First-principles data

formula, space group, functional, mean atomic volume [Å³/atom]
ordered Si0.5Sn0.5, P3m1, GGA-PBE, 28
TaWCo6, P-6m2, r²SCAN, 11